crystal & space group & case & functional & result & experiment \\
\hline
HfZr6TaN8 & Fm-3m & - & DFT-PBEsol & crystal density 9.15 g/cm3; energy above the convex hull of competing phases 47 meV atom⁻¹; density of states at the Fermi energy 0.31 per eV per atom & - \\
AlSiP & Pmn21 & - & r2SCAN+rVV10 & bulk modulus B$_{0}$ 92 GPa & - \\
Pb2SiO4 & P21/c & - & B3LYP & calculated lowest direct bandgap 4.68 eV; calculated band gap in the presence of spin-orbit coupling 4.12 eV; crystal density 7.23 g/cm3; energy above the convex hull of competing phases 51 meV atom⁻¹ & Pb2SiO4 (phase not stated): density = 7.6 g/cm³ \\
ScHf$_{2}$TaC$_{4}$ & R$\bar{3}$m & - & DFT-r2SCAN & formation energy from the elements -0.88 eV atom⁻¹ & - \\
TmIrTe & F$\bar{4}$3m & - & r2SCAN+rVV10 & crystal density 12.21 g/cm3; energy above the convex hull of competing phases 174 meV atom⁻¹; density of states at the Fermi energy 0.02 per eV per atom & - \\
BaSr2Hf6N9 & P-31m & - & DFT-r2SCAN & minimum principal-axis plasma energy ħω_p,min 4.46 eV; ratio of the second-largest to the largest principal plasma energy 1; solar absorptivity of a planar surface 49 %; T$_{vis}$ (daylight, 10 nm thick film) 89 %; plasmonic quality factor −ε$_{1}$/ε$_{2}$ at 633 nm 0.00; spectral reflectance at 633 nm 17 % & - \\
CoIr$_{2}$SeS$_{3}$ & R$\bar{3}$m & double counting: following, bands: r2scan, kelvin: 600, wavelength: 633 & r2SCAN+DMFT at 600 K with no U on the anions, paramagnetic, at long wavelengths & long-wavelength refractive index from DMFT 3.63 & - \\
Li$_{3}$SnSb$_{3}$Te$_{7}$ & R3 & - & DFT-r2SCAN & shear modulus G 18 GPa; Young's modulus (Y) 45 GPa & - \\